| formula | symmetry | system | functional | net cell magnetic moment change ΔM for one added He atom [Bohr magnetons] |
|---|---|---|---|---|
| NaAgAl2O4 | Pc | interstitial He | r2SCAN | 0.00 |
| YRu2 | P63/mmc | interstitial He | r2SCAN | 0.00 |
| Al3 La2 Ni7 | P2/m | He interstitial (He_{i}) | r2SCAN | 0.00 |
| Hf2 N3 Ti2 | C2/m | He interstitial (He_{i}) | r2SCAN | 0.00 |
| SrVSi2O6 | C2/c | interstitial He | r2SCAN | 0.00 |
| La1 P2 Ru2 | P21/m | He interstitial (He_{i}) | r2SCAN | 0.00 |
| As2 Cu1 Zr1 | P4/nmm | He interstitial (He_{i}) | r2SCAN | 0.00 |
| N8 Sc1 Zr6 | Fm-3m | He interstitial (He_{i}) | r2SCAN | 0.00 |
| magnesium ditantalate (MgTa2O6) | R3 | He interstitial (He_{i}) | r2SCAN | 0.00 |
| Ga4 Pt5 Y2 | Pnnm | He interstitial (He_{i}) | r2SCAN | 0.00 |
| Al2 F6 K1 O6 Rb1 Ta2 | Imm2 | He interstitial (He_{i}) | r2SCAN | 0.00 |
| Sc6W3Sn2C6 | P-31m | interstitial He | r2SCAN | 0.00 |
| Hf4 N8 Sc1 Ti2 | C2/m | He interstitial (He_{i}) | r2SCAN | 0.00 |
| Zr3C2Bi2 | R-3m | interstitial He | r2SCAN | 0.00 |
| Ni1 Si1 Te1 Zr1 | P4/nmm | He interstitial (He_{i}) | r2SCAN | 0.00 |
| Cs1 Pd2 Pt4 Si4 | I4/mmm | He interstitial (He_{i}) | r2SCAN | 0.00 |
| Cu2 Ga3 Hf2 | Cmcm | He interstitial (He_{i}) | r2SCAN | 0.00 |
| Pd7Al8 | Pm-3m | interstitial He | r2SCAN | 0.00 |
| C1 La1 O4 Rb1 | P-6m2 | He interstitial (He_{i}) | r2SCAN | 0.00 |
| Al1 N8 Zr6 | Fm-3m | He interstitial (He_{i}) | r2SCAN | 0.00 |
| Al2(CN2)3 | C2/m | interstitial He | r2SCAN | 0.00 |
| Ca2 O8 Pd3 | R-3m | He interstitial (He_{i}) | r2SCAN | 0.00 |
| Al1 F3 K1 O3 Ta1 | Ima2 | He interstitial (He_{i}) | r2SCAN | 0.00 |
| Ir4Cu2Ga9 | P31m | interstitial He | r2SCAN | 0.00 |